Crystal	System	Method	Remark	Isotropic ⁶⁷Zn hyperfine coupling constant [MHz]	⁶⁷Zn hyperfine principal value (smallest in magnitude) [MHz]	⁶⁷Zn hyperfine principal value (intermediate in magnitude) [MHz]	⁶⁷Zn hyperfine principal value (largest in magnitude) [MHz]
amorphous ternary oxide containing gallium and zinc in a mole ratio of 1 to 2	Zn atom (neighbours O at 1.93, 1.96 and 2.07 Å; nearest metal Zn at 3.00 Å; 1.74 Å from the defect) at an O vacancy with one H 2.9 Å away (charge 0; as H on metal; the missing O was bonded to 1 Ga and 3 Zn; the metals nearest to the vacant site are Zn at 1.7 Å, Zn at 1.9 Å, Ga at 3.4 Å, Zn at 3.4 Å and Ga at 3.6 Å)	HSE06 on r2SCAN geometries	not checked against measurements; a learned potential made the glass; the isotropic part lacks core polarization; this form is never the stable one in HSE06	300	290	293	316